Computed values

Task: estimate the GGA-PBE result for monoclinic Cs1 Se1 Tl1 (C2/m, No. 12).
Answer: mass density 5.28 g/cc, ΔE vs. competing phases -52 meV/atom and energy of cohesion 2.56 eV atom⁻¹

Task: estimate the r2SCAN+rVV10 result for monoclinic Ba2 Cl2 O4 Pd3 (C2/m, No. 12) (no spin).
Answer: mass density 5.39 g/cc and energy of cohesion 4.48 eV atom⁻¹

Task: estimate the r²SCAN result for orthorhombic Lu2 Ni1 Sn6 (Cmmm, No. 65).
Answer: mass density 8.86 g/cc, ΔE vs. competing phases -5 meV/atom, energy of cohesion 4.05 eV atom⁻¹ and density of states at the Fermi energy 0.31 per eV per atom

Task: estimate the r2SCAN+rVV10 result for orthorhombic Bi1 Na1 O2 (Fdd2, No. 43).
Answer: mass density 7.30 g/cc, ΔE vs. competing phases 40 meV/atom and energy of cohesion 3.83 eV atom⁻¹

Q: What does r²SCAN give for rhombohedral Pt2 Rb1 S3 (R-3m, No. 166)?
A: The mass density is 6.47 g/cc, the ΔE vs. competing phases is -66 meV/atom and the energy of cohesion is 4.30 eV atom⁻¹.

Q: What does r²SCAN give for cubic H6 Hf1 Na1 Os1 (F-43m, No. 216)?
A: The mass density is 8.66 g/cc, the ΔE vs. competing phases is 63 meV/atom, the energy of cohesion is 3.56 eV atom⁻¹ and the density of states at the Fermi energy is 0.34 per eV per atom.

Q: What does r2SCAN+U give for monoclinic Co1 Mo1 O5 P1 (C2/c, No. 15)?
A: The mass density is 4.68 g/cc.

Task: estimate the r²SCAN result for tetragonal Bi7 Pr1 (P4/nmm, No. 129).
Answer: mass density 9.48 g/cc and density of states at the Fermi energy 0.246 per eV per atom

Task: estimate the r2SCAN+rVV10 result for triclinic H7 Li1 O16 S4 (P-1, No. 2).
Answer: mass density 2.24 g/cc, ΔE vs. competing phases 15 meV/atom and energy of cohesion 4.04 eV atom⁻¹

Task: estimate the r²SCAN result for tetragonal Ge1 Ni2 Zn2 (I4/mmm, No. 139).
Answer: mass density 8.67 g/cc, ΔE vs. competing phases 88 meV/atom, energy of cohesion 3.37 eV atom⁻¹ and density of states at the Fermi energy 0.40 per eV per atom

Task: estimate the r²SCAN result for orthorhombic Lu1 Pa2 Pt5 Sc2 (Cmcm, No. 63).
Answer: mass density 13.73 g/cc, ΔE vs. competing phases 31 meV/atom, energy of cohesion 6.55 eV atom⁻¹ and density of states at the Fermi energy 0.85 per eV per atom

Task: estimate the r2SCAN+rVV10 result for rhombohedral Cr1 Mg2 O6 Re1 (R3, No. 146).
Answer: mass density 6.27 g/cc, ΔE vs. competing phases 75 meV/atom and energy of cohesion 5.63 eV atom⁻¹

Q: What does r2SCAN+rVV10 give for cubic Cs1 K2 P1 (Fm-3m, No. 225)?
A: The mass density is 3.09 g/cc, the ΔE vs. competing phases is 1 meV/atom and the energy of cohesion is 1.90 eV atom⁻¹.

Q: What does r²SCAN give for orthorhombic Ir1 Si2 V5 (Pmmm, No. 47)?
A: The mass density is 8.16 g/cc, the ΔE vs. competing phases is 38 meV/atom, the energy of cohesion is 5.59 eV atom⁻¹ and the density of states at the Fermi energy is 0.64 per eV per atom.

Q: What does GGA-PBE give for rhombohedral Co17 Sc2 (R-3m, No. 166)?
A: The mass density is 7.82 g/cc, the ΔE vs. competing phases is 23 meV/atom, the energy of cohesion is 5.02 eV atom⁻¹ and the density of states at the Fermi energy is 1.08 per eV per atom.

Q: What does r2SCAN+rVV10 give for RaAg2SnSe4 (I222)?
A: The mass density is 6.32 g/cc, the ΔE vs. competing phases is -28 meV/atom and the energy of cohesion is 3.63 eV atom⁻¹.